Computed values

PBEsol run on monoclinic Cu₄Cd₂Sn₂Te₇S [Cm] finished: energy of mixing ΔE_mix (reference states: Cu₂CdSnTe₄ and Cu₂CdSnS₄, both in space group I-42m) = 13.31 meV atom⁻¹